Simulation summary

compound; space group; theory; magnetic moment [μB per atom]
AgCuOS; P2_1/m, No. 11; r2SCAN; 0.00